Computed values

Formula & System & Method & Remark & ν̃_harm [1/cm] \\
\hline
(101) surface of α-cristobalite SiO$_{2}$ with 4.9 Q³ silanols/nm² & loss peak (mostly the umbrella of CH3 bonded to Si) in the infrared difference spectrum (after less before, reacting groups only, field normal to the surface, 20 cm-1 line width) of the step O-SiMe3* + InMe3 → O-InMe2* + SiMe4 (earlier: SiMe3(NMe2) binds at O-H and loses NMe2 as HNMe2), supercell cross-section 1.6 nm² & r²SCAN+rVV10 & such values missed their lab check in r2SCAN+rVV10; the product may have lower forms & 1274 \\